First-principles data

* baddeleyite-type hafnium oxide, Y-on-Hf substitution, net spin 2 μB at charge +1 and 1 μB at charge 0: HSE06 (remark: the same atoms are lower as another defect; such energies were too low in their lab check) vertical emission energy for radiative capture of an electron by the defect in charge state +1 4.19 eV
* alpha-quartz SiO2 (space group P3221), Sn on Si's site next to a vacancy of O, net spin 0 μB at charge +2 and 1 μB at charge +1: r2SCAN (remark: it has rearranged away from the named sites; one charge is never the lowest (negative U); an unsure charge correction; such energies were too low in their lab check) vertical emission energy for radiative capture of an electron by the defect in charge state +2 2.54 eV, vertical hole photoionization energy of the defect in charge state +2 4.07 eV
* m-zirconia, vacant O site, on the O site with 3 Zr neighbours at a mean 2.09 Å, net spin 0 μB at charge +2 and 1 μB at charge +1: HSE06 (remark: such energies were too low in their lab check) vertical emission energy for radiative capture of an electron by the defect in charge state +2 0.49 eV, vertical optical ionization energy, electron to the conduction band, initial charge state +1 2.74 eV
* beta-Si3N4 (space group P63/m), Se on N's site, on the N site with 3 Si neighbours at a mean 1.73 Å, net spin 1 μB at charge +2 and 0 μB at charge +1, in a metastable form at charge +1: HISS (remark: such values missed their lab check) vertical emission energy for radiative capture of an electron by the defect in charge state +2 5.06 eV, vertical hole photoionization energy of the defect in charge state +2 1.57 eV
* 4H-silicon carbide, Co-on-Si substitution, on the hexagonal site of Si, net spin 4 μB at charge -1 and 3 μB at charge -2: DD-r2SCAN (remark: the spin is unsure; such values missed their lab check) vertical emission energy for radiative capture of an electron by the defect in charge state -1 1.21 eV, vertical optical ionization energy, electron to the conduction band, initial charge state -2 1.74 eV, vertical emission energy for radiative hole capture at charge state -2 1.76 eV, vertical hole photoionization energy of the defect in charge state -1 2.29 eV
* diamond cubic silicon, substitutional Cr, net spin 2 μB at charge 0 and 3 μB at charge -1: HISS (remark: may be a broken-symmetry spin state; such values missed their lab check) vertical emission energy for radiative capture of an electron by the defect in charge state 0 0.24 eV, vertical optical ionization energy, electron to the conduction band, initial charge state -1 0.53 eV, vertical emission energy for radiative hole capture at charge state -1 0.89 eV, vertical hole photoionization energy of the defect in charge state 0 1.19 eV
* α-germanium, vacancy–H defect pair (Va(Ge)–Hᵢ), net spin 1 μB at charge -2 and 0 μB at charge -3: HISS (remark: such values missed their lab check) vertical emission energy for radiative capture of an electron by the defect in charge state -2 0.08 eV, vertical optical ionization energy, electron to the conduction band, initial charge state -3 0.36 eV, vertical emission energy for radiative hole capture at charge state -3 0.71 eV, vertical hole photoionization energy of the defect in charge state -2 0.99 eV
* α-Al2O3 (space group R-3c), Hf on Al's site, net spin 0 μB at charge +1 and 1 μB at charge 0: DD-r2SCAN (remark: such values missed their lab check) vertical emission energy for radiative capture of an electron by the defect in charge state +1 1.19 eV, vertical optical ionization energy, electron to the conduction band, initial charge state 0 3.52 eV, vertical emission energy for radiative hole capture at charge state 0 6.63 eV, vertical hole photoionization energy of the defect in charge state +1 8.96 eV
* beta-gallium oxide, Tc-on-Ga substitution, on the Ga site with 6 O neighbours at a mean 2.00 Å, net spin 3 μB at charge +1 and 2 μB at charge 0: r2SCAN (remark: the host also self-traps holes; such energies were too low in their lab check) vertical emission energy for radiative hole capture at charge state 0 2.10 eV
* α-gallium nitride, Re-on-Ga substitution, net spin 1 μB at charge +3 and 2 μB at charge +2: HSE06 (remark: such energies were too low in their lab check) vertical emission energy for radiative capture of an electron by the defect in charge state +3 2.12 eV, vertical hole photoionization energy of the defect in charge state +3 1.09 eV
* zinc-blende SiGe, B–vacancy defect pair (B(Si)–Va(Ge)), an ordered alloy, net spin 1 μB at charge 0 and 0 μB at charge -1: r2SCAN (remark: the same atoms are lower as another defect; the spin is unsure; such energies were too low in their lab check) vertical emission energy for radiative capture of an electron by the defect in charge state 0 0.25 eV, vertical hole photoionization energy of the defect in charge state 0 0.53 eV
* rutile titanium dioxide (space group P4₂/mnm), Ag-on-Ti substitution, net spin 1 μB at charge -2 and 0 μB at charge -3: DD-r2SCAN (remark: depends on the cell's size; the host also self-traps holes; such values missed their lab check) vertical emission energy for radiative hole capture at charge state -3 1.11 eV, vertical hole photoionization energy of the defect in charge state -2 2.66 eV